DFT results

[r2SCAN meta-GGA] Cl at the position of one O atom in amorphous HfO2 between Pt(111) electrodes, interface #1, 2.1 Å from the electrode's outermost atomic layer, first shell of 2 Hf and 1 Pt, 9.9×10¹³/cm² (remark: one site in one model; includes another atom's leaving its site; includes a wider rearrangement of the stack; not checked against measurements): formation energy at the electrode's Fermi level (against Cl2 molecules and O2 molecules) = 2.13 eV